Crystal & Symmetry & System & Functional & Remark & Energy of the overall reaction per atom removed [eV] \\
\hline
GaF$_3$ (bulk) & R-3c & etch reaction GaF3(s) + 2 Htfac(g) → GaF(tfac)2(g) + 2 HF(g) (tfac = trifluoroacetylacetonate) & ωB97M-V//r²SCAN+rVV10 & only r2SCAN+rVV10 has a lab check's verdict & 1.61 \\